DFT results

Crystal  Symmetry  System  experiment  Theory  Remark  Ionization potential [eV]
zinc orthostannate  No. 65  (110) surface plane, 9.6 Å thick film  Zn2SnO4 (Fd-3m): ionisation energy = 7.94 eV  r2SCAN  -  6.7
cadmium sulfide  No. 160  (11-20) surface plane, 4.1 Å thick film  CdS (phase not stated): ionisation energy = 7.26 eV (photothreshold)  PBEsol  -  6.1
CdZn3S3Te  Cm  (010) surface, 4.0 Å film  -  PBEsol  -  6.0
Lu2O2Se  P-3m1  (11-20) surface, 5.6 Å film  -  PBEsol  -  4.3
Sc2Se2Te  No. 71  (100) surface plane, 5.9 Å thick film  -  r2SCAN  -  4.9
Na2TlNbO4  No. 121  (100) surface plane, 5.9 Å thick film  -  PBEsol  -  6.2
Cd2Zn3SSe4  No. 5  (100) surface plane, 9.1 Å thick film  -  r2SCAN+D4  -  5.7
ScInS3  -  sheet  -  r2SCAN  -  6.8
Rb2ZrBr6  -  (111) film, about 12 Å thick, orientation given in the ordered crystal's axes, with potassium in place of the outermost rubidium  -  PBEsol+SOC  -  6.4
double perovskite Ca2NiWO6  -  (010) surface plane, 11.0 Å thick film  -  r2SCAN+rVV10  -  5.4
Cs2NaScH6  No. 225  (110) surface plane, 9.4 Å thick film  -  r2SCAN  -  5.1
YGe2NbO6  No. 38  (010) surface plane, 6.2 Å thick film  -  HISS  -  7.4
Ga2SeS  P2/m  sheet, 1 layer  -  LDA  -  6.1
Ag2GeTe3  Imm2  (100) surface, 8.9 Å film  -  HSE06  -  5.4
VAlF5  No. 71  (001) surface plane, 3.8 Å thick film  -  HSE06  -  8.9
BeZn2STe2  No. 186  (10-10) surface plane, 10.4 Å thick film  -  r2SCAN+rVV10+SOC  -  5.2
InGa2AlS6  No. 15  (001) surface plane, 9.3 Å thick film  -  HSE06  -  7.2
Sr2MnTeO6  No. 87  (100) surface plane, 5.6 Å thick film  -  r2SCAN+rVV10  not the ground state  5.4
RbScO2  -  (110) film, about 10 Å thick, orientation given in the ordered crystal's axes, with sodium in place of the outermost rubidium  -  PBEsol  -  4.9
CdSnS2  No. 186  (11-20) surface plane, 4.0 Å thick film  -  PBEsol  -  5.3
FeBi2SnO6  P21/c  (010) surface, 6.0 Å film  -  r2SCAN  -  4.2
MgCd3S2Te2  No. 8  (010) surface plane, 6.5 Å thick film  -  r2SCAN  -  5.8
CaAs2  No. 62  (010) surface plane, 3.8 Å thick film  -  LDA  -  4.8
BaCu2Se2  No. 164  (11-20) surface plane, 6.3 Å thick film  -  PBEsol+D3  -  3.4